First-principles data

| Compound | Space group | Functional | Result |
|---|---|---|---|
| Mg2Zn3SeS4 | Cm | r²SCAN | crystal density 3.51 g/cc; formation energy with respect to competing phases 27 meV atom⁻¹; cohesive energy 3.41 eV per atom |
| Ca2(O2)F2 | Cmce | r²SCAN | rigidity modulus 33 GPa; tensile modulus 89 GPa |
| Sr2(O2)F2 | C2/m | DD-RSH-CAM with spin-orbit coupling | computed DD-RSH-CAM minimum direct gap minus fundamental gap 0.41 eV |
| Al2Te3 (aluminum telluride) | Cc | r²SCAN | V/N 32.7 A^3/atom |